First-principles data

The initial uptake of tris(cyclopentadienyl)lanthanum with no inhibitor on uncovered TiN(100) vs. amorphous Si3N4 functionalized with NH2 at 4.3/nm² and NH at 4.3/nm² (gas-phase precursor at a pressure of 10 Pa) was studied in transition-state theory on optB88-vdW//r2SCAN+rVV10 (no better than guessing on published processes) (remark: r2SCAN+rVV10 missed its lab check on sticking probabilities; first steps on ideal surfaces, not a film's selectivity; one patch of a glass that a learned potential made; the limits are for a further step that takes 1 s or no time; the slab has a lower form; this approach missed its lab check on selectivity; uptake on TiN(100) may be too high), where its lower bound on log10 of the TiN(100):Si3N4 uptake-rate ratio at 150 °C equals -2.8, its lower bound on log10 of the TiN(100):Si3N4 uptake-rate ratio at 250 °C equals -3.2, its lower bound on log10 of the TiN(100):Si3N4 uptake-rate ratio at 350 °C equals -3.4, its upper end of the estimated range of log10 of the TiN(100)-to-Si3N4 uptake rate ratio at 150 °C equals 0.0, its upper end of the estimated range of log10 of the TiN(100)-to-Si3N4 uptake rate ratio at 250 °C equals 0.0 and its upper end of the estimated range of log10 of the TiN(100)-to-Si3N4 uptake rate ratio at 350 °C equals 0.0.